DFT results

formula; symmetry; system; theory; result
Ca3TaO6; C2/m, monoclinic; (100) in-plane biaxial strain of +3%; DFT-PBEsol; "N(E) within ~0.2 eV of E_F 0.917 states/eV per atom; strain-induced change in total energy 14.00 meV atom⁻¹; average of the two in-plane principal stresses (tension taken as positive) 5.689 GPa"
Ag4CrNi3O8; R-3m, rhombohedral; -; PBE+U; maximum spin magnetic moment on a single atom 2.880 Bohr magnetons
Mg2CdZn2Te5; I-4m2, tetragonal; -; PBEsol+D3(BJ); conduction-band effective mass 0.11 m0
Ag2GeSiTe4; Fmm2, orthorhombic; ε_[001] = -1%, uniaxial; DFT-r2SCAN; V/N 30.6 Å3/atom